Simulation summary

[transition-state theory on optB88-vdW//r2SCAN+rVV10 (no better than guessing on published processes)] clean (110) surface of molybdenum in comparison with amorphous TiO₂ bearing 4.1 OH per square nanometer, initial uptake of MoCl5 after the inhibitor 3-hexyne (100 Pa; a layer with a one-molecule gap in each cell wherever it stays), at 10 Pa precursor (remark: r2SCAN+rVV10 missed its lab check on sticking probabilities; first steps on ideal surfaces, not a film's selectivity; one patch of a glass that a learned potential made; this approach missed its lab check on selectivity; uptake on Mo(110) may be too high; uptake on TiO2 is rough): log10 uptake rate on Mo(110) minus log10 uptake rate on TiO₂ at 250 °C = 0.0, log10 uptake rate on Mo(110) minus log10 uptake rate on TiO₂ at 400 °C = 0.2, log10 uptake rate on Mo(110) minus log10 uptake rate on TiO₂ at 550 °C = 0.8